Computed values

With transition-state theory on r2SCAN+rVV10 with PBEsol's prefactor, we obtain for an isolated Al adatom at the A-type step (square microfacet) of Pd(111) (remark: this method missed its lab check on barriers; the adatom is metastable, as it's lower once it enters or rearranges the surface; the slab's magnetism may be an artefact) an intralayer hop rate per path on the terrace, 25 °C of 6.3e+09 s⁻¹, an intralayer hop rate per path on the terrace, 100 °C of 2.3e+10 s⁻¹ and an intralayer hop rate per path on the terrace, 250 °C of 1e+11 s⁻¹.

Calculations on one Au adatom at the triangular-microfaceted B step of the Co(0001) surface with transition-state theory on r2SCAN+rVV10 with RPBE's prefactor (remark: this method missed its lab check on barriers; only a scale, as the barrier is under 3 kT) yield an intralayer hop rate per path on the terrace, 25 °C of 6.3e+10 s⁻¹, an intralayer hop rate per path on the terrace, 100 °C of 1.1e+11 s⁻¹, an intralayer hop rate per path on the terrace, 250 °C of 2e+11 s⁻¹ and an intralayer hop rate per path on the terrace, 400 °C of 2.8e+11 s⁻¹.